Computed values

- wurtzite GaN in P6₃mc, Ca_Ga-V_N associate, charge +1, spin 1/2, about Cs symmetry, nucleus: Ga with 4 N at 1.93 to 2.03 Å, 6.27 Å from the atom with the most spin: HSE06 hybrid DFT ⁶⁹Ga quadrupole coupling constant 20.1 MHz, electric field gradient asymmetry parameter 0.38, atomic spin population (Voronoi partitioning) 0.002 electrons, net s-electron spin within the atom's projector augmented-wave sphere 0.001 electrons, p-orbital spin population in the atom's PAW sphere 0.001 electrons
- β-Ga2O3 in C2/m, In on Ga's site next to Mg on Ga's site, charge +1, spin 1, on the Ga site with 6 O at a mean 2.00 Å and the Ga site with 6 O at a mean 2.00 Å, about C1 symmetry, nucleus: Ga with 4 O at 1.81 to 1.92 Å, 1.92 Å from the atom with the most spin: PBEsol on HSE06 geometries ⁶⁹Ga quadrupole coupling constant 24.2 MHz, atomic spin population (Voronoi partitioning) -0.003 electrons